First-principles data

the gas-phase dissociation Ir(OH) → Ir + OH by ωB97M-V//ωB97X-D3(BJ) (remark: not checked against measurements) -> bond cleavage energy at 0 K 3.36 eV
gas-phase ZnF(OH) fragmentation yielding ZnF and OH by r²SCAN-D4//ωB97X-D3(BJ) (remark: not checked against measurements) -> bond cleavage energy at 0 K 4.01 eV
gas-phase dissociation Mo(dmae) → Mo + dmae, dmae: 2-dimethylaminoethoxo by B2GP-PLYP-D3(BJ)//ωB97X-D3(BJ) (remark: not checked against measurements) -> bond cleavage energy at 0 K 3.54 eV
gas-phase dissociation MoO(Me-amd)2 → MoO(Me-amd) + Me-amd, Me-amd: N,N'-dimethylacetamidinato by ωB97M-V//ωB97X-D3(BJ) (remark: not checked against measurements) -> bond cleavage energy at 0 K 4.69 eV
gas-phase dissociation TaCl5(thf) → TaCl4(thf) + Cl, thf: tetrahydrofuran by B2GP-PLYP-D3(BJ)//ωB97X-D3(BJ) (remark: not checked against measurements) -> bond cleavage energy at 0 K 3.81 eV
dissociation of CHFClI into CHFI and Cl in the gas phase by r²SCAN-D4//ωB97X-D3(BJ) (remark: not checked against measurements) -> bond cleavage energy at 0 K 3.28 eV
gas-phase P(NH2)2 fragmentation yielding P(NH2) and NH2 by CCSD(T)//ωB97X-D3(BJ) (remark: not checked against measurements; a ground state's spin is unsure) -> bond cleavage energy at 0 K 3.27 eV
dissociation of MoO2ClI into MoO2I and Cl in the gas phase by PBE0-D3(BJ)//ωB97X-D3(BJ) (remark: not checked against measurements) -> bond cleavage energy at 0 K 4.22 eV
gas-phase dissociation GeH3(SiMe3) → GeH2(SiMe3) + H by B2GP-PLYP-D3(BJ)//ωB97X-D3(BJ) (remark: not checked against measurements) -> bond cleavage energy at 0 K 3.37 eV
gas-phase dissociation PMe2(NEt2) → PMe2 + NEt2 by r²SCAN-D4//ωB97X-D3(BJ) (remark: not checked against measurements) -> bond cleavage energy at 0 K 2.56 eV
dissociation of ZrOCl into ZrO and Cl in the gas phase by PBE0-D3(BJ)//ωB97X-D3(BJ) (remark: not checked against measurements; a ground state's spin is unsure) -> bond cleavage energy at 0 K 4.89 eV
gas-phase dissociation SbH2(NHMe) → SbH(NHMe) + H by r²SCAN-D4//ωB97X-D3(BJ) (remark: not checked against measurements) -> bond cleavage energy at 0 K 2.59 eV